DFT results

DFT (PBEsol) predicts that In4As3P in Cm has a formation enthalpy of -0.19 eV atom⁻¹.
TM gives Rh<sub>2</sub>WMg in P4/mmm, no. 123 a formation enthalpy of -0.29 eV atom⁻¹.
r²SCAN+rVV10 predicts that ordered Sn<sub>0.4</sub>Ge<sub>0.6</sub> in C2/m, no. 12 has a formation enthalpy of 0.04 eV atom⁻¹.
DFT (PBEsol) predicts that Sc4Rh4TeS3 in P-43m has a formation enthalpy of -1.04 eV atom⁻¹.
r2SCAN meta-GGA predicts that ordered Sr<sub>0.5</sub>Ca<sub>0.5</sub>ScAsO in Pm, no. 6 has a formation enthalpy of -2.36 eV atom⁻¹.
SCAN gives Sc<sub>3</sub>FeN in Pm-3m, no. 221 a formation enthalpy of -0.82 eV atom⁻¹.
DFT (PBEsol) gives rhombohedral InCsI2 in R-3m a formation enthalpy of -1.10 eV atom⁻¹.
r2SCAN meta-GGA predicts that Co<sub>3</sub>MnSe<sub>4</sub> in P-43m, no. 215 (remark: doubtful) has a formation enthalpy of -0.41 eV atom⁻¹.